[r²SCAN] titanium trialuminide in I4/mmm, vacancy-assisted Cu migration, occupying the Al lattice site, associated with a missing Al atom: μ(Cu) at the transition state = 0.0 μ_B, saddle-point relaxation volume = -1.9 Å^3, minimum Cu-Al distance at the transition state = 2.39 Å, minimum Cu-Ti distance at the transition state = 2.58 Å
[r²SCAN] tungsten disilicide in I4/mmm, vacancy-assisted Cu migration, occupying the W lattice site, associated with a missing W atom: μ(Cu) at the transition state = 0.0 μ_B, saddle-point relaxation volume = 8.6 Å^3, minimum Cu-Si distance at the transition state = 2.37 Å, minimum Cu-W distance at the transition state = 2.86 Å
[r²SCAN] titanium carbide in Fm-3m, vacancy-assisted Cu migration, occupying the C lattice site, associated with a missing C atom: local magnetic moment on Cu in the most stable configuration = 0.0 μ_B, defect relaxation volume in the ground state = 10.6 Å^3, shortest Cu-Ti distance in the lowest-energy state = 2.36 Å, shortest Cu-C distance in the lowest-energy state = 3.04 Å
[r²SCAN] zirconium in P6_3/mmc, point defect Cu_i: magnetic moment on the Cu atom = 0.0 μ_B, relaxation volume ΔV_rel = 15.7 Å^3, minimum Cu-Zr distance = 2.45 Å
[r²SCAN] titanium in P6_3/mmc, Cu_Ti at the (0001) I2 stacking fault (remark: this method probably overstates the magnetism): magnetic moment of Cu at the site nearest the fault plane = 0.00 μ_B